Computed values

GdOBr (P4/nmm, #129)
functional: r2SCAN
remark: without LO-TO splitting
highest phonon wavenumber at q = 0 (without LO–TO splitting): 624 cm⁻¹

Ti6Mn4CoPd (I4/mmm)
functional: r2SCAN
remark: without LO-TO splitting
highest phonon wavenumber at q = 0 (without LO–TO splitting): 349 cm⁻¹

CrCaO4 (I4_1/amd, #141), P = 10 GPa
functional: PBEsol
remark: without LO-TO splitting
highest phonon wavenumber at q = 0 (without LO–TO splitting): 994 cm⁻¹

ordered AlP0.75Sb0.25 (R3m, #160)
functional: PBEsol
remark: without LO-TO splitting
highest phonon wavenumber at q = 0 (without LO–TO splitting): 438 cm⁻¹